Q: What does PBEsol give for tetragonal Zr₄CuGa(101) [P4/mcc] (8.1-Å-thick slab)?
A: The surface energy is 1.80 J/m2.

Q: What does r2SCAN give for monoclinic PdAuSn₆Sb₂(100) [C2] (5.8-Å-thick slab) (remark: doubtful: the cells may differ in a second way, such as a distortion that only some of them made, so their differences needn't come from the stated change)?
A: The surface energy is 0.36 J/m2.

Q: What does r2SCAN give for monoclinic Cd₂SnSe₃S [Cm]?
A: The volume is 29.2 Å³/atom.

Q: What does PBEsol give for tetragonal CaAuCuGe₂(100) [I4̄m2] (8.5-Å-thick slab) (remark: doubtful)?
A: The density of states within about 0.2 eV of the Fermi level is 0.407 states/eV per atom.

Task: estimate the r2SCAN result for tetragonal SrPd₂ZnAl(100) [I4̄m2] (6.3-Å-thick slab).
Answer: theoretical band gap 0.00 eV

Task: estimate the HSE06 result for a neutral O vacancy (site 2 of 4) in Na4TiO4 [P-1] (36-atom cell, from the pure elements) (remark: doubtful: it includes the strain energy of another functional's geometry).
Answer: formation energy 5.73 eV

Q: What does HSE12s give for the neutral lithium vacancy (V_Li) in rhombohedral LiFeO₃ [R3̄] (40-atom host supercell)?
A: The theoretical widest gap near the Fermi level is 1.602 eV, the theoretical gap between filled and empty levels is 0.000 eV, the net spin moment of the cell is 1 μB and the largest spin moment on one atom is 3.257 μB.

Task: estimate the r2SCAN+SOC result for Cd substituting for Al (6-fold site) in Y3Ag2Al7 [C2/m] (1 in 21).
Answer: density of states within about 0.4 eV of the Fermi level 0.365 states/eV per atom